First-principles data

| Formula | Symmetry | Method | Volume [Å³ per atom] |
|---|---|---|---|
| Ca4ZnO5 | I4 | HISS | 12.9 |